Simulation summary

| compound | symmetry | case | method | remark | result |
|---|---|---|---|---|---|
| Ru₂RhCo₃Al₆ intermetallic | P1, no. 1 | - | r2SCAN+rVV10 | doubtful: a missing or small moment may come from starting with too little spin, or none | density of states within about 0.4 eV of the Fermi energy 0.328 states/eV per atom |
| Sr₃Au₂Sn₂ intermetallic | C2/m, no. 12 | neutral Au_Sn center, 28-atom supercell | HSE | - | density of states within about 0.4 eV of the Fermi energy 0.383 states/eV per atom |
| HfTi₃C₃N | R3m, no. 160 | Bi_Hf center, sublattice concentration 1/4 | GGA-PBEsol | - | density of states within about 0.4 eV of the Fermi energy 0.186 states/eV per atom |
| Mn₃Cu₃Se₈ (manganese copper selenide) | R-3m, no. 166 | Co_Cu center (4-fold site), sublattice concentration 1/6 | r²SCAN | - | density of states within about 0.4 eV of the Fermi energy 0.495 states/eV per atom; spin polarization around the Fermi energy 28.88 %; cell spin magnetic moment 20.59 Bohr magnetons; maximum spin magnetic moment on a single atom 3.455 Bohr magnetons |
| MgLa₂Zn₄Si₃ (magnesium lanthanum zinc silicide) | P-4m2, no. 115 | Ni_Zn center (site 3 of 3), 6.25% Ni doping | vdW-DF2 | - | density of states within about 0.4 eV of the Fermi energy 0.307 states/eV per atom |
| PtSnTa2Se8 | P3m1 | neutral Se vacancy (site 7 of 8), 36-atom cell | rev-vdW-DF2 | - | density of states within about 0.4 eV of the Fermi energy 0.348 states/eV per atom |
| Mn₂PtNi₉ intermetallic | Cmmm, no. 65 | neutral Cᵢ center, 24-atom supercell | r²SCAN | - | density of states within about 0.4 eV of the Fermi energy 0.858 states/eV per atom; spin polarization around the Fermi energy -45.90 %; cell spin magnetic moment 25.57 Bohr magnetons; maximum spin magnetic moment on a single atom 3.710 Bohr magnetons |
| ordered NbAs₀.₂₅P₀.₇₅ | Cm, no. 8 | C_As center (site 1 of 2), sublattice concentration 1/4 | GGA-PBEsol | doubtful: the average over energy may be far from the value at the Fermi level itself, and can even change the other way | density of states within about 0.4 eV of the Fermi energy 0.361 states/eV per atom |
| V₂TaNb₂C₅ (vanadium tantalum niobium carbide) | C2/m, no. 12 | - | r²SCAN | - | density of states within about 0.4 eV of the Fermi energy 0.377 states/eV per atom |
| Ba₂Pt₃Ga intermetallic | Pmm2, no. 25 | - | HSE | - | density of states within about 0.4 eV of the Fermi energy 0.381 states/eV per atom |
| Ba₂AgZn₃Sb₄ (barium silver zinc antimonide) | C222, no. 21 | Pb_Sb center (site 1 of 3), sublattice concentration 1/12 | HSE | - | density of states within about 0.4 eV of the Fermi energy 0.207 states/eV per atom |
| YRh₂PtB (yttrium rhodium platinum boride) | P2/m, no. 10 | La_Y center, sublattice concentration 1/6 | GAM | - | density of states within about 0.4 eV of the Fermi energy 0.133 states/eV per atom |
| CrPO₄F | C2/c, no. 15 | N_O center (site 1 of 2), sublattice concentration 1/16 | GGA-PBEsol | - | density of states within about 0.4 eV of the Fermi energy 0.333 states/eV per atom; spin polarization around the Fermi energy 99.99 %; cell spin magnetic moment 7 Bohr magnetons; maximum spin magnetic moment on a single atom 1.832 Bohr magnetons |
| GaAlBi2 | R3m | neutral Bi vacancy (next to 3 Al and 1 Ga), 28-atom cell | HSE12s | - | density of states within about 0.4 eV of the Fermi energy 0.324 states/eV per atom |
| Zr₄Co₃RuSi₄ (zirconium cobalt ruthenium silicide) | P-1, no. 2 | - | GGA-PBEsol | doubtful: it relaxed to a cell whose proportions differ from the given one's by over 8% | density of states within about 0.4 eV of the Fermi energy 0.595 states/eV per atom; G_VRH 110.2 GPa; Young's modulus (Voigt–Reuss–Hill average) 277.3 GPa; frequency of the highest optical mode at Γ in the computed cell 421.2 cm^-1; alloy formation enthalpy from the Cmcm parent compounds ZrCoSi and ZrRuSi 1.056 meV atom⁻¹; Hill-averaged Poisson ratio 0.258 |
| NiAs-type TiS | - | Ag_Ti center, sublattice concentration 1/18 | GGA-PBEsol | - | density of states within about 0.4 eV of the Fermi energy 0.604 states/eV per atom |
| SrRuO₃ (strontium ruthenium oxide) | C222₁, no. 20 | Pb_Sr center (10-fold site), sublattice concentration 1/8 | vdW-DF | - | density of states within about 0.4 eV of the Fermi energy 0.605 states/eV per atom |
| ordered SnS₁.₇₅Te₀.₂₅ | Pm, no. 6 | In_Sn center (site 2 of 4), 25% In doping | rVV10 | doubtful: the average over energy may be far from the value at the Fermi level itself, and can even change the other way | density of states within about 0.4 eV of the Fermi energy 0.249 states/eV per atom |
| Zr4ZnGa | I422 | neutral Zn interstitial, 24-atom cell | GGA-PBEsol | - | density of states within about 0.4 eV of the Fermi energy 0.890 states/eV per atom |
| AlB2-type CrB₂ | - | Sc_Cr center, sublattice concentration 1/8 | r2SCAN+rVV10 | - | density of states within about 0.4 eV of the Fermi energy 0.357 states/eV per atom; spin polarization around the Fermi energy 58.73 %; cell spin magnetic moment 13.31 Bohr magnetons; maximum spin magnetic moment on a single atom 2.028 Bohr magnetons |
| BaZn₂Sb₂ (barium zinc antimonide) | I4/mmm, no. 139 | S_Sb center, sublattice concentration 1/10 | r²SCAN | - | density of states within about 0.4 eV of the Fermi energy 0.152 states/eV per atom |
| TaW3S7Se | Pm | Cl substituting for S (site 5 of 7), 1 in 28 | GFN1-xTB (tight binding) | - | density of states within about 0.4 eV of the Fermi energy 0.381 states/eV per atom |
| Ti₅AlPb₂ intermetallic | I4/mcm, no. 140 | - | r2SCAN+SOC | - | density of states within about 0.4 eV of the Fermi energy 1.044 states/eV per atom |
| Sn₃Ge₈C₃ | Cm, no. 8 | neutral V_C center (site 1 of 3), 42-atom supercell | GGA-PBEsol | - | density of states within about 0.4 eV of the Fermi energy 0.185 states/eV per atom |
| Zr₂NbAu intermetallic | P4/mmm, no. 123 | neutral V_Nb center, 32-atom supercell | HSE | - | density of states within about 0.4 eV of the Fermi energy 0.852 states/eV per atom |
| Nb4W3 | P1 | - | BEEF-vdW | - | density of states within about 0.4 eV of the Fermi energy 0.827 states/eV per atom |
| Zr4InC2Se | P-6m2 | neutral In vacancy, 32-atom cell | DFT-LDA | - | density of states within about 0.4 eV of the Fermi energy 0.362 states/eV per atom |
| AuAg₅Zn₆ intermetallic | Cmmm, no. 65 | Ga_Zn center (next to 6 Ag and 2 Au), sublattice concentration 1/18 | HSE | - | density of states within about 0.4 eV of the Fermi energy 0.212 states/eV per atom |
| Sr₂CaV₂O₇ (strontium calcium vanadium oxide) | Amm2, no. 38 | - | r²SCAN | - | density of states within about 0.4 eV of the Fermi energy 0.304 states/eV per atom |
| TaRu₆Al₅ intermetallic | C2/m, no. 12 | Ni_Ru center (next to 7 Al, 6 Ru and 1 Ta), sublattice concentration 1/18 | HSE | - | density of states within about 0.4 eV of the Fermi energy 0.388 states/eV per atom |
| Ge₃Sb₂SeTe₅ | Cm, no. 8 | - | MS1 | doubtful | density of states within about 0.4 eV of the Fermi energy 0.261 states/eV per atom |
| Ba₂YHfO₆ (barium yttrium hafnium oxide) | Fm-3m, no. 225 | - | r²SCAN | - | density of states within about 0.4 eV of the Fermi energy 0.815 states/eV per atom |